Calculated properties

Crystal  Case  Theory  Remark  Result
amorphous ternary oxide containing indium and zinc in a mole ratio of 1 to 2  O atom (neighbours Zn at 1.94 Å (which has 4 O), Zn at 2.05 Å (5 O), In at 2.18 Å (5 O), In at 2.24 Å (6 O)), no defects, quench #5, broadening = 1 eV, energy calibrated to expt. ZnO peak  r2SCAN with half a core hole  such values missed their lab check; a learned potential made the glass  oxygen K-edge XAS onset (0.25 Mb cross-section threshold) 531.58 eV; normalized first moment of the O K-edge XAS spectrum over 528–548 eV 538.45 eV; E_peak (O K-edge XAS, peak 1 of 2) 534.3 eV; energy of the 2nd of 2 peaks in the O K-edge XANES 538.0 eV
amorphous In-Ga-Zn oxide (In:Ga:Zn = 2:1:3)  O atom (neighbours Zn at 1.93 Å (which has 5 O), Zn at 2.02 Å (4 O), Zn at 2.09 Å (5 O), In at 2.17 Å (6 O)), defect-free, quenched sample 4, 1 eV broadening, energy scale calibrated to ZnO's measured peak  r2SCAN with a full core hole  such values missed their lab check; a learned potential made the glass  oxygen K-edge XAS onset (0.25 Mb cross-section threshold) 532.11 eV; normalized first moment of the O K-edge XAS spectrum over 528–548 eV 538.24 eV; E_peak (O K-edge XAS, peak 1 of 2) 537.7 eV; energy of the 2nd of 2 peaks in the O K-edge XANES 543.4 eV
amorphous ternary oxide containing indium and gallium in a mole ratio of 2 to 1  O atom (neighbours Ga at 1.84 Å (which has 4 O), In at 2.18 Å (6 O), In at 2.20 Å (5 O); 2.19 Å from the defect) at an O vacancy (charge +2; the missing O was bonded to 2 In and 1 Ga; nearest metals In at 2.0 Å, In at 2.1 Å, Ga at 2.4 Å, In at 2.9 Å and Ga at 3.4 Å), spectral broadening 1 eV, measured ZnO peak used as the energy calibration standard  r2SCAN with half a core hole  such values missed their lab check; a learned potential made the glass; includes a lasting rearrangement of the glass  oxygen K-edge XAS onset (0.25 Mb cross-section threshold) 531.83 eV; normalized first moment of the O K-edge XAS spectrum over 528–548 eV 538.55 eV; E_peak (O K-edge XAS, peak 1 of 2) 533.8 eV; energy of the 2nd of 2 peaks in the O K-edge XANES 536.9 eV
amorphous ternary oxide containing indium and zinc in a mole ratio of 1 to 5  O atom (neighbours In at 2.01 Å (which has 4 O), Zn at 2.01 Å (4 O), Zn at 2.12 Å (4 O), Zn at 2.27 Å (4 O); 2.29 Å from the defect) at an O vacancy (charge 0; the missing O was bonded to 1 In and 3 Zn; nearest metals Zn at 1.7 Å, Zn at 1.9 Å, Zn at 2.0 Å, In at 2.6 Å and Zn at 3.1 Å), spectral broadening 1 eV, measured ZnO peak used as the energy calibration standard  LAK with a full core hole on r2SCAN geometries  such values missed their lab check; a learned potential made the glass; it may ionize in a larger cell  oxygen K-edge XAS onset (0.25 Mb cross-section threshold) 530.47 eV; normalized first moment of the O K-edge XAS spectrum over 528–548 eV 538.20 eV; E_peak (O K-edge XAS, peak 1 of 4) 531.2 eV; energy of the 2nd of 4 peaks in the O K-edge XANES 534.0 eV; O K-edge absorption peak energy (3rd of 4 peaks) 537.2 eV; oxygen K-edge absorption peak energy (4th of 4 peaks) 540.6 eV